1. amorphous Si3N4 with 4.3 NH2 and 4.3 NH per nm², bis(diethylamino)silane adsorbed, 2.33 nm² cell: transition-state theory on optB88-vdW//r2SCAN+rVV10 (remark: not checked against measurements; one patch of a glass that a learned potential made; the slab has a lower form) molecular desorption activation energy from the local Arrhenius slope at 250 °C 1.01 eV, 150 °C rate constant for desorption as the intact molecule, as log10(k/s⁻¹) 6.8, 250 °C rate constant for desorption as the intact molecule, as log10(k/s⁻¹) 9.1, 350 °C rate constant for desorption as the intact molecule, as log10(k/s⁻¹) 10.7, 450 °C rate constant for desorption as the intact molecule, as log10(k/s⁻¹) 11.8